Compound  Case  Functional  Remark  Result
the gas-phase dissociation SiMe2(NMe2)2 → SiMe2(NMe2) + NMe2  -  B2GP-PLYP-D3(BJ)//ωB97X-D3(BJ)  not checked against measurements  D_0 4.08 eV
the reaction Ta(CH3)(NH3)Cl2* → Ta(CH3)(NH2)Cl2* + H* on N-terminated ε-TaN(10-11)  -  rev-vdW-DF2  -  r(N···H) of the scissile bond in the transition structure 1.38 angstrom; rigid-slab imaginary frequency at the first-order saddle point, given as a positive number 1439 cm-1; transition-state net Bader charge of the adsorbate 0.05 e; zero-point energy correction to the forward activation energy -0.19 eV
ALD surface step MoF6* + H* → MoF5* + HF* on Mo(110) with 10.7 nm⁻² of preadsorbed H  1.12 nm² surface supercell  harmonic transition-state theory on optB88-vdW//rev-vdW-DF2  the same calculation in rev-vdW-DF2 missed its lab check on clean surfaces' barriers; a bond is so stretched that an adsorbate may be little more than its pieces; an adsorbed state may be short-lived; a ligand has nearly left the adsorbed molecule; may be too fast, as any rise to the separated fragments isn't counted  log10 k_fwd (s⁻¹ per site, unit coverages) at 200 °C -1.5; log10 k_fwd (s⁻¹ per site, unit coverages) at 300 °C 1.0; log10 k_fwd (s⁻¹ per site, unit coverages) at 400 °C 2.7
sinoite (disilicon dinitride oxide)  Bi atom occupying a Si lattice site (Bi_Si)  DD-RSH-CAM  a charge may not be stable; the carriers may be the host's own; a further charge may be stable; this method missed its lab check  lowest thermodynamically stable charge state -5 e
alpha-quartz silica  defect pair of H in an interstitial position and an Al atom occupying a Si lattice site (H_i–Al_Si), charge -1, spin 1/2, about C1 symmetry, nucleus: Si with 4 O at 1.57 to 1.63 Å, 3.52 Å from the atom with the most spin  r2SCAN on HSE06 geometries  this charge is never the stable one; the isotropic part lacks core polarization  A_iso(²⁹Si) -7.07 MHz; anisotropic part b of the silicon-29 hyperfine interaction (where A∥ = a + 2b) -0.81 MHz
amorphous Al2O3 film on ZnO(11-20)  O atom (bonded to 2 Al at 1.77 to 1.85 Å and 1 Zn at 2.09 Å; 0.8 Å into the amorphous Al2O3 from the interface) in a stack  PBEsol ΔSCF on HSE06 geometries  atoms' shifts narrowly missed their lab check; one small model of the interface; includes this model's interface dipole  O 1s BE shift (reference: mean peak position inside the ZnO) 0.23 eV; O 1s XPS shift (initial-state part, referenced to the average peak position inside the ZnO) -0.50 eV; screening contribution to the O 1s binding energy shift relative to the average in the ZnO interior 0.73 eV
amorphous Ga-Zn-O with Ga:Zn = 1:1  Zn atom (bonded to 4 O; 3.34 Å from the defect) at interstitial H (charge -1; as H on metal; nearest metals Ga at 1.6 Å, Zn at 2.4 Å, Ga at 3.0 Å, Ga at 3.2 Å and Zn at 3.3 Å)  r2SCAN  not checked against measurements; a learned potential made the glass; usually not the lowest form at this charge; without the cell's charged background, about 0.2 eV higher per unit of positive charge; with the core hole its sign may differ  initial-state contribution to the Zn 1s binding energy shift from the average over Zn atoms in the defect-free film -0.49 eV; initial-state Zn 1s core-level binding energy shift relative to the same atom in the defect-free structure -0.02 eV
layer of CH3 adsorbed on the silicon-terminated (210) face of TiSi (indexed with b < c < a)  0.97 nm² surface supercell  RPBE//rev-vdW-DF2  not checked against measurements  average adsorption energy per adsorbate at a coverage of 1.0 nm⁻² (negative if bound) -1.43 eV